Computed values

YSc2AlN4 (yttrium scandium aluminum nitride) in R3m; TM (remark: doubtful: the gap is so narrow that the bands may be inverted); harmonic average of the effective mass of holes over crystal directions: 0.409 m0
CsCu2BiCl6 (cesium copper bismuth chloride) in R-3; EV93 (remark: doubtful); harmonic average of the effective mass of holes over crystal directions: 3.712 m0
YAlO3 in P21/m; TASK; harmonic average of the effective mass of holes over crystal directions: 1.984 m0
CsLuO2 (cesium lutetium oxide) in P6_3/mmc; r2SCAN; harmonic average of the effective mass of holes over crystal directions: 1.245 m0
CuAl2Se3Cl in Cm; LDA (remark: doubtful); harmonic average of the effective mass of holes over crystal directions: 0.783 m0
Ir2Bi2SeS in P21; r2SCAN (remark: doubtful); harmonic average of the effective mass of holes over crystal directions: 0.365 m0
Mg2ZrS2O2 in Cm; r2SCAN+D3(BJ)-ATM; harmonic average of the effective mass of holes over crystal directions: 0.711 m0
In2AlP2Sb in Cm; AK13 (remark: doubtful); harmonic average of the effective mass of holes over crystal directions: 0.486 m0
YSc2In2N5 (yttrium scandium indium nitride) in I4/mmm; HSE06 (remark: doubtful); harmonic average of the effective mass of holes over crystal directions: 0.509 m0
Ca4MgZnP2As2 in Cm; LDA+U; harmonic average of the effective mass of holes over crystal directions: 0.431 m0
Na2BeS2 (sodium beryllium sulfide) in Ibam; PBEsol; harmonic average of the effective mass of holes over crystal directions: 2.147 m0; isotropic shear modulus μ (Hill approximation): 21.07 GPa; Hill Young's modulus EH: 53.76 GPa; Poisson's ratio (Voigt–Reuss–Hill average): 0.276; longitudinal wave velocity of the polycrystalline aggregate: 5.590 km/s; transverse wave speed cT in a polycrystalline solid: 3.110 km/s
Na2AgAuF8 (sodium silver gold fluoride) in Fmmm; r2SCAN+D3(BJ); harmonic average of the effective mass of holes over crystal directions: 2.495 m0; frequency of the highest optical mode at Γ in the computed cell: 583.5 1/cm; E_mix (ref. NaAgF4 and NaAuF4, both I4/mcm): 1.044 meV per atom
Ca2Y4SO7 in R3m; WC (remark: doubtful); harmonic average of the effective mass of holes over crystal directions: 1.442 m0
RbAgS (rubidium silver sulfide) in P-6m2; MS2; harmonic average of the effective mass of holes over crystal directions: 0.387 m0
YInS3 (yttrium indium sulfide) in R3c; PBEsol (remark: doubtful); harmonic average of the effective mass of holes over crystal directions: 1.228 m0
BeCd4S2Se3 in R3m; r2SCAN+D3(BJ)-ATM; harmonic average of the effective mass of holes over crystal directions: 0.365 m0
Rb2AlGaSiGe in Cm; HSE06; harmonic average of the effective mass of holes over crystal directions: 0.145 m0; E_mix (ref. Rb2Ga2SiGe and Rb2Al2SiGe, both P-6m2): 1.684 meV per atom
CaHg2Zn2Te5 (calcium mercury zinc telluride) in R3m; r2SCAN+D3(BJ); harmonic average of the effective mass of holes over crystal directions: 0.273 m0
NaCaBi intermetallic in F-43m; LDA; harmonic average of the effective mass of holes over crystal directions: 1.693 m0; isotropic shear modulus μ (Hill approximation): 15.02 GPa; Hill Young's modulus EH: 38.44 GPa; second-order elastic constant C11: 50.46 GPa; second-order elastic constant C12: 18.43 GPa
K2PdS2 (potassium palladium sulfide) in Cmc2_1; r2SCAN (remark: doubtful); harmonic average of the effective mass of holes over crystal directions: 1.576 m0
Al4SnSiSe2 in I-4; r2SCAN+D3(BJ); harmonic average of the effective mass of holes over crystal directions: 0.488 m0; frequency of the highest optical mode at Γ in the computed cell: 438.3 1/cm; E_mix (ref. Al2SiSe and Al2SnSe, both I-42d): 11.63 meV per atom
K3MgCdBiO6 in C2; MS1 (remark: doubtful); harmonic average of the effective mass of holes over crystal directions: 2.052 m0
MgSiO3 in P2_1/m; PBEsol; harmonic average of the effective mass of holes over crystal directions: 5.474 m0
Cs2AgBiCl6 double perovskite in Fm-3m; LDA; harmonic average of the effective mass of holes over crystal directions: 0.398 m0
Zn2BiSbO6 in R-3; r2SCAN; harmonic average of the effective mass of holes over crystal directions: 1.240 m0
RbB2NbO6 in R-3; PBEsol (remark: doubtful); harmonic average of the effective mass of holes over crystal directions: 2.040 m0
K2AcSbTe4 in P2/m; PBEsol (remark: doubtful); harmonic average of the effective mass of holes over crystal directions: 0.615 m0
Na3AgBr3I in Pm-3m; PBEsol (remark: doubtful); harmonic average of the effective mass of holes over crystal directions: 0.604 m0
CdPtH6 in R-3; r2SCAN (remark: doubtful); harmonic average of the effective mass of holes over crystal directions: 0.440 m0
Rb2ZnH4 in I4/mmm; r2SCAN (remark: doubtful); harmonic average of the effective mass of holes over crystal directions: 0.543 m0
ZnScGaSeS2Te in P1; PBEsol; harmonic average of the effective mass of holes over crystal directions: 0.727 m0; isotropic shear modulus μ (Hill approximation): 11.94 GPa; Hill Young's modulus EH: 31.54 GPa; frequency of the highest optical mode at Γ in the computed cell: 356.1 1/cm; E_mix (ref. ZnScGaSe3Te and ZnScGaS3Te, both P1): -1.644 meV per atom; Poisson's ratio (Voigt–Reuss–Hill average): 0.320
As2S2Se in R-3m; r2SCAN+D3(BJ); harmonic average of the effective mass of holes over crystal directions: 0.446 m0